DFT results

With r2SCAN meta-GGA, we obtain for Sr2PdO3 (Immm) (+3.6% biaxial strain in the (001) plane) an energy relative to the unstrained cell of 25.44 meV/atom and a mean in-plane stress, positive in tension of 7.046 GPa. With DFT (PBEsol), we obtain for vacancy-ordered double perovskite cesium platinum iodide ((001) in-plane biaxial strain of +2.4%, no out-of-plane cell relaxation) an energy relative to the unstrained cell of 3.014 meV/atom and a mean in-plane stress, positive in tension of 0.477 GPa. Calculations on AsGa₂In₂P₃ (R3m) (+2% uniaxial deformation along [0001]) with PET-OMat-S (machine-learned potential) yield an energy relative to the unstrained cell of 3.411 meV/atom and a uniaxial stress, positive in tension of 2.226 GPa. Calculations on AlBi₂FeO₆ (R3) (+2% biaxial strain parallel to (0001)) with MACE-MPA-0 (machine-learned potential) (remark: not the ground state) yield an energy relative to the unstrained cell of 9.084 meV/atom and a mean in-plane stress, positive in tension of 5.783 GPa. With DFT (PBE), we obtain for Re3B (Cmcm) (-0.8% uniaxial strain along [100]) (remark: doubtful) an energy relative to the unstrained cell of 1.057 meV/atom. Calculations on cubic indium germanate ((001) in-plane biaxial strain of +2%, no out-of-plane cell relaxation) with PET-OMat-S (machine-learned potential) yield an energy relative to the unstrained cell of 12.05 meV/atom and a mean in-plane stress, positive in tension of 8.373 GPa. Calculations on Bi4O4Cl3Br (Amm2) (+3% biaxial strain in the (001) plane, other dimensions held) with SevenNet-0+D3(BJ) (machine-learned potential) yield an energy relative to the unstrained cell of 17.77 meV/atom and a mean in-plane stress, positive in tension of 4.628 GPa. With GFN1-xTB (tight binding), we obtain for a 2D slab of WS₂ (tungsten disulfide) (ε_yy = +3.2%, other strain components zero, y in-plane and ⊥ shortest lattice vector) an energy relative to the unstrained cell of 10.27 meV/atom and a uniaxial stress, positive in tension of 3.330 N/m. With PET-OMat-S (machine-learned potential), we obtain for Zr2NCl (P-6m2) (+2.4% biaxial strain in the (0001) plane, other dimensions held) an energy relative to the unstrained cell of 15.54 meV/atom and a mean in-plane stress, positive in tension of 6.667 GPa. With GFN1-xTB (tight binding), we obtain for As₃In₄P (Pmm2) (+1.2% biaxial strain parallel to (001)) an energy relative to the unstrained cell of 1.162 meV/atom and a mean in-plane stress, positive in tension of 0.579 GPa. Calculations on CuO (cupric oxide) (P4₂/mmc) (+0.5% biaxial strain parallel to (001)) with PET-OMat-S (machine-learned potential) yield an energy relative to the unstrained cell of 0.321 meV/atom and a mean in-plane stress, positive in tension of 0.924 GPa. Calculations on SiO₂ (silica) (C2) (under +2.4% shear between [100] and [010]) with non-SCC DFTB (tight binding) yield an energy relative to the unstrained cell of 0.199 meV/atom and a shear stress of 0.210 GPa. With DFT-LDA, we obtain for GeSSeSn (R3m) ((0001) in-plane biaxial strain of +2%, no out-of-plane cell relaxation) an energy relative to the unstrained cell of 7.484 meV/atom and a mean in-plane stress, positive in tension of 2.586 GPa. With MACE-MPA-0+D3(BJ) (machine-learned potential), we obtain for InN₇Sc₄Y₂ (I4mm) (under +1.5% shear between [100] and [001]) an energy relative to the unstrained cell of 1.222 meV/atom and a shear stress of 2.091 GPa. Calculations on a 2D slab of Mo₂SSe₃ (uniaxial ε = +3.2% along the shortest lattice translation) with DFT (PBEsol) yield an energy relative to the unstrained cell of 10.06 meV/atom and a uniaxial stress, positive in tension of 3.282 N/m. With MACE-MPA-0 (machine-learned potential), we obtain for BiNa₂O₆Sb (R3) ((0001) in-plane biaxial strain of +2%, no out-of-plane cell relaxation) an energy relative to the unstrained cell of 8.380 meV/atom and a mean in-plane stress, positive in tension of 4.511 GPa. With DFT-LDA, we obtain for α-titanium monoxide ((001) in-plane biaxial strain of +2%, no out-of-plane cell relaxation) an energy relative to the unstrained cell of 13.81 meV/atom and a mean in-plane stress, positive in tension of 10.19 GPa. Calculations on GeO₆SnZn₂ (R3) (+1.5% biaxial strain parallel to (101̄0)) with rigid-ion Morse (force field) yield an energy relative to the unstrained cell of 5.556 meV/atom and a mean in-plane stress, positive in tension of 5.688 GPa. Calculations on AlInO₃ (R3) (+1.5% biaxial strain parallel to (0001)) with MACE-MPA-0 (machine-learned potential) yield an energy relative to the unstrained cell of 6.646 meV/atom and a mean in-plane stress, positive in tension of 6.220 GPa. With PET-OMat-S (machine-learned potential), we obtain for Co₆MoW (P6̄m2) (-0.5% biaxial strain parallel to (0001)) an energy relative to the unstrained cell of 0.924 meV/atom and a mean in-plane stress, positive in tension of -2.616 GPa. Calculations on GeNi₈Si₇ (Pm) (+2.4% uniaxial deformation along [001]) with DFT (PBE) (remark: doubtful) yield an energy relative to the unstrained cell of 3.658 meV/atom. With DFT (PBEsol), we obtain for cubic tungsten trioxide (-1% uniaxial deformation along [001]) an energy relative to the unstrained cell of 3.040 meV/atom and a uniaxial stress, positive in tension of -6.756 GPa. Calculations on CdZn3O4 (Amm2) (+1.5% biaxial strain in the (001) plane) with SevenNet-l3i5+D3(BJ) (machine-learned potential) yield an energy relative to the unstrained cell of 1.171 meV/atom and a mean in-plane stress, positive in tension of 0.930 GPa. Calculations on Co₃Li₂NbO₈ (P6₃mc) (+2.4% uniaxial deformation along [112̄0]) with PET-OMat-S (machine-learned potential) yield an energy relative to the unstrained cell of 3.496 meV/atom and a uniaxial stress, positive in tension of 4.824 GPa.